Simulation summary

Compound; Case; Functional; Remark; Result
a-Si₃N₄ with 4.3 NH₂/nm² and 4.3 NH/nm²; "reaction N-H* + Ru(EtCp)2 → N-Ru(EtCp)* + EtCpH (Ru(EtCp)2 = bis(ethylcyclopentadienyl)ruthenium) at a full inhibitor layer of pinacolborane (bound by HBpin + H* → BC6H12O2* + H2; 1.7 per nm²), lateral cell area 1.16 nm², under 10 Pa of gas"; transition-state theory on HSE06-D3(BJ)//r2SCAN+rVV10; "not checked against measurements; its edge-sharing tetrahedra may be unusually reactive; one patch of a glass that a learned potential made; the slab has a lower form; with estimated vibrations"; "log10 of the net rate per site in s⁻¹, ignoring competing reactions (150 °C) -27.3; log10 of the net rate per site in s⁻¹, ignoring competing reactions (250 °C) -21.4; log10 of the net rate per site in s⁻¹, ignoring competing reactions (350 °C) -17.8"
non-crystalline SiO₂ with 4.1 surface OH groups per square nanometer; "reaction O-H* + Cu(hfac)2 → O-Cu(hfac)* + Hhfac (Cu(hfac)2 = bis(hexafluoroacetylacetonato)copper) at a full inhibitor layer of (dimethylamino)trimethylsilane (bound by SiMe3(NMe2) + H* → SiC3H9* + C2H7N; 2.8 per nm²), lateral cell area 1.45 nm², under 10 Pa of gas"; transition-state theory on HSE06-D3(BJ)//r2SCAN+rVV10; "not checked against measurements; crowded by its periodic images; one patch of a glass that a learned potential made; the slab has a lower form; with estimated vibrations"; "log10 of the net rate per site in s⁻¹, ignoring competing reactions (150 °C) -22.0; log10 of the net rate per site in s⁻¹, ignoring competing reactions (250 °C) -18.4; log10 of the net rate per site in s⁻¹, ignoring competing reactions (350 °C) -15.9"
non-crystalline Al₂O₃ with 7.2 surface OH groups per square nanometer; "reaction C10H23Si* + H2 → C10H24Si + H* at a full inhibitor layer of (dimethylamino)dimethyl(octyl)silane (bound by SiMe2(nOct)(NMe2) + H* → SiC10H23* + C2H7N; 2.7 per nm²), lateral cell area 1.11 nm², under 10 Pa of gas"; transition-state theory on rev-vdW-DF2//r2SCAN+rVV10; "r2SCAN+rVV10 missed its lab check on layers' densities and losses; a lower path may exist; crowded by its periodic images; includes a surface proton's move; one patch of a glass that a learned potential made; other bonds change too; the loss may only thin the layer; the slab has a lower form; with estimated vibrations"; "log10 of the net rate per site in s⁻¹, ignoring competing reactions (150 °C) -24.5; log10 of the net rate per site in s⁻¹, ignoring competing reactions (250 °C) -19.4; log10 of the net rate per site in s⁻¹, ignoring competing reactions (350 °C) -15.9; log10 of the net rate per site in s⁻¹, ignoring competing reactions (450 °C) -13.4"
clean TiN(100) surface; "reaction [C7H8N]* + MoCl5 → Cl* + [C7H8N]MoCl4* at a full inhibitor layer of p-toluidine (bound by toluidine → C7H8N* + ½ H2; 5.6 per nm²), less one molecule per cell,, lateral cell area 1.78 nm², under 10 Pa of gas"; transition-state theory on optB88-vdW//r2SCAN+rVV10; "not checked against measurements; each molecule is taken to wait as the bound ion; from a constrained structure, not a true saddle; in the adsorbed product the ligand only bridges to the surface; the adsorbed precursor is ionized, so this holds only at about one per cell; the product can fall back, so it assumes a further step that takes 1 s; the top may be a constrained point on the way into the layer; the top of the way in, as none of the reaction's own was located; with estimated vibrations"; "log10 of the net rate per site in s⁻¹, ignoring competing reactions (250 °C) -10.8; log10 of the net rate per site in s⁻¹, ignoring competing reactions (400 °C) -11.2; log10 of the net rate per site in s⁻¹, ignoring competing reactions (550 °C) -11.8"
bare Cu(111); reaction Mo(PhEt)2 → MoC8H10* + C8H10* (Mo(PhEt)2 = bis(ethylbenzene)molybdenum), 1.48 nm² cell, gas at 10 Pa; transition-state theory on optB88-vdW//r2SCAN+rVV10; "r2SCAN+rVV10 missed its lab check on sticking probabilities; a by-product's leaving isn't counted; a structure isn't fully relaxed; crowded by its periodic images; the adsorbed molecule is an ion; the path was followed in a higher electronic state; the product can fall back, so it assumes a further step that takes 1 s; the saddle may be that of another motion; with estimated vibrations"; "log10 of the net rate per site in s⁻¹, ignoring competing reactions (150 °C) -5.3; log10 of the net rate per site in s⁻¹, ignoring competing reactions (250 °C) -1.9; log10 of the net rate per site in s⁻¹, ignoring competing reactions (350 °C) -1.5; log10 of the net rate per site in s⁻¹, ignoring competing reactions (450 °C) -2.8"
non-crystalline HfO₂ with 6.7 surface OH groups per square nanometer; "reaction O-H* + HfCl4 → O-HfCl3* + HCl at a full inhibitor layer of phenylphosphonic acid (bound by PhPO3H2 + OH* → PC6H5O3* + H* + H2O; 3.3 per nm²), lateral cell area 1.19 nm², under 10 Pa of gas"; transition-state theory on HSE06-D3(BJ)//r2SCAN+rVV10; "not checked against measurements; an unconfirmed saddle; one patch of a glass that a learned potential made; with estimated vibrations"; "log10 of the net rate per site in s⁻¹, ignoring competing reactions (150 °C) 0.2; log10 of the net rate per site in s⁻¹, ignoring competing reactions (250 °C) 0.0; log10 of the net rate per site in s⁻¹, ignoring competing reactions (350 °C) -0.3"
pristine Rh(111); "reaction [C4H9S]* + Ru(EtCp)2 → EtCp* + [C4H9S]Ru(EtCp) (Ru(EtCp)2 = bis(ethylcyclopentadienyl)ruthenium) at a full inhibitor layer of butanethiol (bound by BuSH → C4H9S* + ½ H2; 7.0 per nm²), lateral cell area 0.99 nm², under 10 Pa of gas"; transition-state theory on rev-vdW-DF2//r2SCAN+rVV10; "not checked against measurements; a structure isn't fully relaxed; a surface atom is drawn up, over an unknown barrier; an inhibitor lifts off the surface, over an unknown barrier; from a constrained structure, not a true saddle; its electronic state is in doubt; r2SCAN+rVV10's magnetism here may be an artefact; the final products' energy is unknown; with estimated vibrations"; "log10 of the net rate per site in s⁻¹, ignoring competing reactions (150 °C) -54.5; log10 of the net rate per site in s⁻¹, ignoring competing reactions (250 °C) -44.4; log10 of the net rate per site in s⁻¹, ignoring competing reactions (350 °C) -37.4"
pristine W(110); "reaction HfCp(NMe2)3 → C11H22HfN3* + H* (by C-H scission; HfCp(NMe2)3 = (cyclopentadienyl)tris(dimethylamido)hafnium) at a full inhibitor layer of 1-octanethiol (bound by OctSH → C8H17S* + ½ H2; 6.1 per nm²), less one molecule per cell,, lateral cell area 1.48 nm², under 10 Pa of gas"; transition-state theory on rev-vdW-DF2//r2SCAN+rVV10; "not checked against measurements; from a constrained structure, not a true saddle; the final products' energy is unknown; with estimated vibrations"; "log10 of the net rate per site in s⁻¹, ignoring competing reactions (150 °C) -62.7; log10 of the net rate per site in s⁻¹, ignoring competing reactions (250 °C) -52.1; log10 of the net rate per site in s⁻¹, ignoring competing reactions (350 °C) -44.8"
(0001) surface of wurtzite CoO bearing 5.7 bridging OH groups per square nanometre, representing cobalt native oxide; reaction O-H* + Ru(PhEt)(Et-chd) → O-Ru(PhEt)(Et-chd·H)* (Ru(PhEt)(Et-chd) = (1-ethyl-1,4-cyclohexadiene)(ethylbenzene)ruthenium), lateral cell area 1.40 nm², under 10 Pa of gas; transition-state theory on optB88-vdW//r2SCAN+rVV10; "r2SCAN+rVV10 missed its lab check on sticking probabilities; a lower path may exist; crowded by its periodic images; the product can fall back, so it assumes a further step that takes 1 s; this method nearly closes the oxide's gap; with estimated vibrations"; "log10 of the net rate per site in s⁻¹, ignoring competing reactions (150 °C) -5.9; log10 of the net rate per site in s⁻¹, ignoring competing reactions (250 °C) -7.4; log10 of the net rate per site in s⁻¹, ignoring competing reactions (350 °C) -8.4; log10 of the net rate per site in s⁻¹, ignoring competing reactions (450 °C) -9.2"
Cu2O(100) with 5.6 bridging OH per nm² (a model of copper's native oxide); "reaction O-H* + HfCl4 → O-HfCl3* + HCl at a full inhibitor layer of acetylacetone (enol) (bound by Hacac + OH* → C5H7O2* + H2O; 2.8 per nm²), less one molecule per cell,, 1.43 nm² cell, gas at 10 Pa"; transition-state theory on r2SCAN+rVV10; "not checked against measurements; the inhibitors move aside, over an unknown barrier; with estimated vibrations"; "log10 of the net rate per site in s⁻¹, ignoring competing reactions (150 °C) -0.1; log10 of the net rate per site in s⁻¹, ignoring competing reactions (250 °C) 2.4; log10 of the net rate per site in s⁻¹, ignoring competing reactions (350 °C) 3.8"
pristine Mo(110); "reaction MoF6 → MoF5* + F* at a full inhibitor layer of butanal (bound by butanal → C4H7O* + ½ H2; 5.9 per nm²), lateral cell area 1.54 nm², under 10 Pa of gas"; transition-state theory on optB88-vdW//r2SCAN+rVV10; "not checked against measurements; each molecule is taken to wait as the bound ion; from a constrained structure, not a true saddle; the adsorbed precursor is ionized, so this holds only at about one per cell; the inhibitors move aside, over an unknown barrier; the product can fall back, so it assumes a further step that takes 1 s; the top may be a constrained point on the way into the layer; with estimated vibrations"; "log10 of the net rate per site in s⁻¹, ignoring competing reactions (250 °C) -4.2; log10 of the net rate per site in s⁻¹, ignoring competing reactions (400 °C) -4.1; log10 of the net rate per site in s⁻¹, ignoring competing reactions (550 °C) -5.5"
pristine Co(0001); "reaction C4H7O* + H2O → butanal + OH* at a full inhibitor layer of butanal (bound by butanal → C4H7O* + ½ H2; 6.1 per nm²), lateral cell area 1.47 nm², under 10 Pa of gas"; transition-state theory on r2SCAN+rVV10; "this method missed its lab check on layers' densities and losses; a higher saddle may lie on the way; other bonds change too"; "log10 of the net rate per site in s⁻¹, ignoring competing reactions (150 °C) -13.5; log10 of the net rate per site in s⁻¹, ignoring competing reactions (250 °C) -10.9; log10 of the net rate per site in s⁻¹, ignoring competing reactions (350 °C) -9.0; log10 of the net rate per site in s⁻¹, ignoring competing reactions (450 °C) -7.7"
clean C54-TiSi₂(001) surface; "reaction Hf(NMe2)4 → C8H23HfN4* + H* (by C-H scission; Hf(NMe2)4 = tetrakis(dimethylamido)hafnium) at a full inhibitor layer of 3-hexyne (bound by hexyne → C6H9* + H*; 2.6 per nm²), lateral cell area 1.57 nm², under 10 Pa of gas"; transition-state theory on optB88-vdW//r2SCAN+rVV10; "not checked against measurements; a product has no bond to the surface, and might desorb; assumes that the H is carried off; the slab has a lower form; with estimated vibrations"; "log10 of the net rate per site in s⁻¹, ignoring competing reactions (150 °C) -15.7; log10 of the net rate per site in s⁻¹, ignoring competing reactions (250 °C) -14.1; log10 of the net rate per site in s⁻¹, ignoring competing reactions (350 °C) -13.0"
hydroxylated hexagonal La2O3(0001), with 10.0 OH per nm²; reaction O-H* + MoF6 → O-MoF5* + HF (with that O pulled off the surface in the product's settled form), 1.20 nm² cell, gas at 10 Pa; transition-state theory on HSE06-D3(BJ)//r2SCAN+rVV10; "r2SCAN+rVV10 missed its lab check on sticking probabilities; a higher saddle may lie on the way; an unconfirmed saddle; an upper limit; includes a surface proton's move; the slab has a lower form; the surface has many forms, and lower ones may exist"; "log10 of the net rate per site in s⁻¹, ignoring competing reactions (150 °C) -10.9; log10 of the net rate per site in s⁻¹, ignoring competing reactions (250 °C) -6.6; log10 of the net rate per site in s⁻¹, ignoring competing reactions (350 °C) -3.6; log10 of the net rate per site in s⁻¹, ignoring competing reactions (450 °C) -1.5"
clean NiSi(010) (Pnma setting, b the shortest axis); "reaction MoCl5 → MoCl4* + Cl* at a full inhibitor layer of (dimethylamino)trimethylsilane (bound by SiMe3(NMe2) → SiC5H14N* + ½ H2; 0.9 per nm²), lateral cell area 1.13 nm², under 10 Pa of gas"; transition-state theory on rev-vdW-DF2//r2SCAN+rVV10; "not checked against measurements; an unconfirmed saddle; the product can fall back, so it assumes a further step that takes 1 s; the slab has a lower form; with estimated vibrations"; "log10 of the net rate per site in s⁻¹, ignoring competing reactions (250 °C) 0.5; log10 of the net rate per site in s⁻¹, ignoring competing reactions (400 °C) 0.4; log10 of the net rate per site in s⁻¹, ignoring competing reactions (550 °C) 0.3"
amorphous WO₃ with 4.1 OH/nm² (model of the native oxide on W); "reaction MoCl5 → MoCl4* + Cl* at a full inhibitor layer of ethanol (bound by EtOH + OH* → C2H5O* + H2O; 3.4 per nm²), lateral cell area 1.46 nm², under 10 Pa of gas"; transition-state theory on rev-vdW-DF2//r2SCAN+rVV10; "not checked against measurements; one patch of a glass that a learned potential made; the product can fall back, so it assumes a further step that takes 1 s; with estimated vibrations"; "log10 of the net rate per site in s⁻¹, ignoring competing reactions (250 °C) -4.7; log10 of the net rate per site in s⁻¹, ignoring competing reactions (400 °C) -6.6; log10 of the net rate per site in s⁻¹, ignoring competing reactions (550 °C) -7.9"